Computed values

Calculations on the (001) facet of ullmannite (NiSbS) (film 8.8 angstroms in thickness) with DFT-LDA (remark: doubtful: it includes the strain energy of another functional's geometry) yield a surface energy γ of 0.8 J/m^2.

Calculations on iridium incorporated on the platinum sublattice in Pd3PtP (C2/m) (on 1 of 6 sublattice sites) with SG4 (remark: doubtful: it includes the strain energy of another functional's geometry) yield a ΔE_sub of 0.7 eV.

Calculations on an ordered Sr0.5Ca1.5Ge(110) slab (Pmc2_1) (film 12.8 angstroms in thickness) with HSEsol+SOC yield an IP of 2.5 eV.

Calculations on NbGaBa2O6 (P4/mmm) with r²SCAN yield a cell parameter a of 4.030 Å and a unit-cell parameter c of 8.176 Å.

Calculations on neutral cobalt on the manganese site in Ni6CoMn (C2/m) (32 atoms per supercell, pure elements as reference) with GGA-PBEsol yield a formation enthalpy of 0.1 eV.

With r²SCAN, we obtain for arsenic incorporated on the aluminum sublattice in Al3Fe2Si (Fd-3m) (on 1 of 12 sublattice sites) a cell parameter a of 10.69 Å, an average of the 14 shortest interatomic distances from the doping site of 2.779 Å and a volume change per atom of 0.656 %.

With MACE-MPA-0 (machine-learned potential), we obtain for Sn3Se4 (C2/m) a mean atomic volume of 29 Å³/atom.

Calculations on a CdCa2Sb2(010) slab (Cmc2_1) (film 8.6 angstroms in thickness) with PBEsol+D3(BJ) yield an E_vac − E_CBM of 2.8 eV.

With SCAN+rVV10, we obtain for Au8TaZr (Cmmm) a mean atomic volume of 17 Å³/atom.

With MS1, we obtain for neutral scandium on the tin site in SnPtRuSc (I-4m2) (32-atom host supercell) a density of electronic states g(E) within roughly 0.4 eV on either side of the Fermi level of 0.285 states/eV per atom.

Calculations on arsenic incorporated on the sulfur sublattice (site 1 of 4) in Mo2WZrS8 (P-6m2) (on 1 of 24 sublattice sites) with GFN1-xTB (tight binding) (remark: doubtful: the cells may differ in a second way, such as a distortion that only some of them made, so their differences needn't come from the stated change) yield a density of electronic states g(E) within roughly 0.4 eV on either side of the Fermi level of 0.269 states/eV per atom.

Calculations on tin incorporated on the scandium sublattice in Ti2ScKO6 (C2/c) (on 1 of 4 sublattice sites) with r²SCAN0 yield a calculated max. energy gap near EF of 2.751 eV, a calculated HOMO-LUMO gap of 2.529 eV, a total spin moment ms of the cell of 1 μB and a largest single-site spin moment (m_max) of 0.150 μB.